DFT results

* surface-hydroxylated anatase TiO2(001) (4.7 OH_t/nm²), Ti atom (in Cl3Ti; bonded to 3 Cl, and to 2 O of the surface) of the adsorbed product of the step O-H* + TiCl4 → O-TiCl3* + HCl, coverage = 0.78/nm2: HSE06 ΔSCF on r2SCAN+rVV10 geometries (remark: its lab check passed, but had no case like this; the real surface's full reconstruction is left out; the product may have lower forms; less sure for a transition metal in a compound) Ti 2p3/2 binding energy shift relative to the substrate peak -0.65 eV